Calculated properties

dissociative ionization of gas-phase OsO₄ by electron impact to give OsO₃⁺ + O + 2e⁻ | CCSD(T)//ωB97X-D3(BJ) (remark: not checked against measurements; some of this molecule's thresholds have a large triples correction) | reaction threshold energy from thermochemistry at 0 K 15.55 eV
gas-phase negative ion formation via e⁻ + In(O)H → InO + H⁻ | CCSD(T)//ωB97X-D3(BJ) (remark: not checked against measurements) | reaction threshold energy from thermochemistry at 0 K 1.86 eV
the gas-phase dissociative electron attachment e⁻ + TaCl4(OiPr) → TaCl4⁻ + OiPr | PBE0-D3(BJ)//ωB97X-D3(BJ) (remark: not checked against measurements; a ground state's spin is unsure) | reaction threshold energy from thermochemistry at 0 K 2.30 eV
gas-phase dissociative electron attachment e⁻ + SiMe3Et → SiMe3⁻ + C2H5 | ωB97M-V//ωB97X-D3(BJ) (remark: not checked against measurements) | reaction threshold energy from thermochemistry at 0 K 2.91 eV
gas-phase reaction e + ScCl₃(CO) → ScCl₂(CO) + Cl⁺ + 2e | ωB97M-V//ωB97X-D3(BJ) (remark: not checked against measurements) | reaction threshold energy from thermochemistry at 0 K 17.77 eV
gas-phase dissociative ionization e⁻ + TaCl2(OMe) → TaCl(OMe) + Cl⁺ + 2 e⁻ | B2GP-PLYP-D3(BJ)//ωB97X-D3(BJ) (remark: not checked against measurements; a ground state's spin is unsure) | reaction threshold energy from thermochemistry at 0 K 17.64 eV
gas-phase dissociative electron attachment e⁻ + InMe(OAc) → In(OAc)⁻ + CH3 | B2GP-PLYP-D3(BJ)//ωB97X-D3(BJ) (remark: not checked against measurements) | reaction threshold energy from thermochemistry at 0 K 0.43 eV
gas-phase ion-pair formation e⁻ + ZrCl(OMe) → Zr(OMe)⁺ + Cl⁻ + e⁻ | ωB97M-V//ωB97X-D3(BJ) (remark: not checked against measurements; a ground state's spin is unsure) | reaction threshold energy from thermochemistry at 0 K 7.51 eV
gas-phase dissociative electron attachment e⁻ + GaH3(NHMe2) → GaH2(NHMe2)⁻ (as loosely held pieces) + H | ωB97M-V//ωB97X-D3(BJ) (remark: not checked against measurements) | reaction threshold energy from thermochemistry at 0 K 2.91 eV
the gas-phase ion-pair formation e⁻ + HfCl2(OH) → HfCl(OH)⁺ + Cl⁻ + e⁻ | CCSD(T)//ωB97X-D3(BJ) (remark: not checked against measurements) | reaction threshold energy from thermochemistry at 0 K 8.70 eV
dissociative ionization of gas-phase CuO₂ by electron impact to give CuO⁺ + O + 2e⁻ | ωB97M-V//ωB97X-D3(BJ) (remark: not checked against measurements; the double hybrid and the other functionals disagree; a ground state's spin is unsure) | reaction threshold energy from thermochemistry at 0 K 11.81 eV
the gas-phase dissociative ionization e⁻ + AsH2Cl → AsHCl + H⁺ + 2 e⁻ | r2SCAN-D4//ωB97X-D3(BJ) (remark: not checked against measurements) | reaction threshold energy from thermochemistry at 0 K 16.46 eV